1. RhCo4Ga5 (P4/mmm, tetragonal), [001] axis strained uniaxially by -0.5%: r2SCAN (remark: doubtful) strain energy E_s 0.101 meV/atom, uniaxial stress (tension positive) -0.372 GPa
2. cubic KTaO3, (110)-plane biaxial strain: -1%: MACE-MPA-0 (machine-learned potential) strain energy E_s 2.948 meV/atom, mean biaxial stress (tension positive) -3.663 GPa
3. GeSc4Se7 (P-3m1, trigonal), [11-20] axis strained uniaxially by +2.25%: r2SCAN+rVV10 strain energy E_s 3.301 meV/atom, uniaxial stress (tension positive) 1.989 GPa
4. InGa3P2Sb2 (Cmm2, orthorhombic), [100] axis strained uniaxially by +1.5%: PBEsol strain energy E_s 1.425 meV/atom, uniaxial stress (tension positive) 1.257 GPa
5. Sn2PtS3Se3 (P3m1, trigonal), (0001)-plane biaxial strain: -1.6%: r2SCAN+D3(BJ) strain energy E_s 6.356 meV/atom, mean biaxial stress (tension positive) -2.781 GPa
6. Ti3AuIn2 (P4/mmm, tetragonal), (001)-plane biaxial strain: -1.5%: rMS-RPBEl (remark: doubtful) strain energy E_s 4.861 meV/atom
7. ZrAu2Al (P63/mmc), -1.6% biaxial strain in the (0001) plane: EAM (force field) strain energy E_s 4.075 meV/atom, mean biaxial stress (tension positive) -2.006 GPa
8. C4H9N (P21/c, monoclinic), strained +6.75% in shear between [100] and [010]: rVV10 strain energy E_s 0.681 meV/atom, shear component of the stress tensor 0.452 GPa
9. ZrCo5 (F-43m, cubic), [111] axis strained uniaxially by -3.6%: EAM (force field) strain energy E_s 10.97 meV/atom, uniaxial stress (tension positive) -7.813 GPa
10. SiGe3 (P3m1, trigonal), +3% (0001) biaxial strain, out-of-plane dimension fixed: PBEsol strain energy E_s 20.92 meV/atom, mean biaxial stress (tension positive) 4.836 GPa
11. CrFeH (Pmma), +0.75% biaxial strain in the (100) plane: PET-MAD-S 1.6 (machine-learned potential) strain energy E_s 1.193 meV/atom, mean biaxial stress (tension positive) 3.325 GPa
12. D019 Ti3Al, (10-10)-plane biaxial strain: -1.2%: PBEsol strain energy E_s 3.220 meV/atom, mean biaxial stress (tension positive) -2.768 GPa
13. TaP (I41md, tetragonal), (100)-plane biaxial strain: +1.5%: PBEsol strain energy E_s 6.773 meV/atom, mean biaxial stress (tension positive) 4.800 GPa
14. Nb3V (Cmcm), -1% uniaxial strain along [001]: SevenNet-0 (machine-learned potential) strain energy E_s 0.458 meV/atom, uniaxial stress (tension positive) -0.847 GPa
15. L10 PtMn, [100] axis strained uniaxially by +1.5%: HSE06 strain energy E_s 1.735 meV/atom, uniaxial stress (tension positive) 2.162 GPa
16. CdHgSSe (Ima2, orthorhombic), (001)-plane biaxial strain: +1%: PBEsol strain energy E_s 0.606 meV/atom, mean biaxial stress (tension positive) 0.372 GPa
17. VMoNi8 (P4/m, tetragonal), [100] axis strained uniaxially by -0.8%: PET-OMat-S (machine-learned potential) strain energy E_s 0.388 meV/atom, uniaxial stress (tension positive) -1.333 GPa
18. GaBPAs (R3m), -1.2% biaxial strain in the (0001) plane: optB88-vdW strain energy E_s 3.530 meV/atom, mean biaxial stress (tension positive) -2.629 GPa
19. Ba4Hf3O10 (I4/mmm, tetragonal), [001] axis strained uniaxially by -1%: PBEsol strain energy E_s 1.216 meV/atom, uniaxial stress (tension positive) -2.423 GPa
20. Nb5B6 (Cmmm, orthorhombic), (001)-plane biaxial strain: -1%: MACE-MPA-0 (machine-learned potential) strain energy E_s 4.193 meV/atom, mean biaxial stress (tension positive) -6.152 GPa
21. PbGeSeO6 (P312, trigonal), ε = +1.5% along [0001], all other strain components zero: MACE-MPA-0 (machine-learned potential) strain energy E_s 1.134 meV/atom, uniaxial stress (tension positive) 1.810 GPa
22. BaGeAs2O8 (C2/m), -0.8% biaxial strain in the (001) plane: PET-OMAD-S+D3(BJ) (machine-learned potential) strain energy E_s 0.979 meV/atom, mean biaxial stress (tension positive) -1.460 GPa
23. Mn2FeCo (Amm2, orthorhombic), (001)-plane biaxial strain: +1%: r2SCAN (remark: doubtful) strain energy E_s 3.476 meV/atom
24. phenacite-type Zn2GeO4, ε = -3% along [0001], all other strain components zero: PBEsol strain energy E_s 8.245 meV/atom, uniaxial stress (tension positive) -6.675 GPa